DFT results

| Crystal | Symmetry | Functional | Remark | ΔH_mix relative to SnSe (Fm-3m) and CaSe (Fm-3m) [meV per atom] |
|---|---|---|---|---|
| CaSn3Se4 | Pm-3m | rVV10 | doubtful | 1.970 |